| formula | symmetry | system | functional | remark | total magnetic moment per atom [μ_B/atom] |
|---|---|---|---|---|---|
| Fe (iron) | - | film, in (001) orientation,, thickness ≈ 9 Å | DFT (PBEsol) | - | 2.56 |
| CoCu | #164 | - | DFT (PBEsol) | - | 0.80 |
| RhCo | - | film, in (100) orientation,, ~8 Å slab cut parallel to {0001} of the hexagonal parent structure, with Al occupying the outermost Co sites | AM05 | - | 0.53 |
| MnO (manganese(II) oxide) | - | film, in (110) orientation,, ~9 Å thick, outermost Mn replaced by Co | DFT (PBE) | - | 1.88 |
| Al6Co2Ni | #162 | - | AM05 | - | 0.10 |
| (100) orthorhombic perovskite calcium ruthenium trioxide surface | - | 11.1 Å thick | HSE06+D3(BJ) | - | 0.40 |
| CrAu4 | I4/m | (110) surface, 9.3 Å film | RPBE | - | 0.82 |
| (001) CoFe surface | #74 | 4.0 Å thick | DFT-LDA | - | 2.21 |
| VSnSe4 | #10 | 2D form, N = 2 layers | PBE+D3(BJ) | doubtful | 0.15 |
| CrMnAs2 | - | film, in (010) orientation,, film thickness ~12 Å, plane indexed on the ordered lattice, Mo replacing the outermost Cr atoms | revPBE | - | 0.72 |
| MnZnS2 | - | film, in (110) orientation,, thickness ≈ 7 Å, indexed as {100} in the underlying cubic cell | DFT-LDA | - | 1.09 |
| (110) CoNiCu surface | #107 | 5.2 Å thick | DFT (PBE) | - | 0.83 |
| Co2B (dicobalt boride) | #140 | (101) surface, 6.5 Å thick | DFT-LDA | - | 0.67 |
| hcp Ni | P63/mmc | (0001) surface, 15.9 Å film | DFT-LDA | doubtful | 0.59 |
| MgCrPCl | #25 | - | DFT (PBEsol) | - | 1.00 |
| TiFeB2 | Pmn21 | - | WC | not the ground state | 0.30 |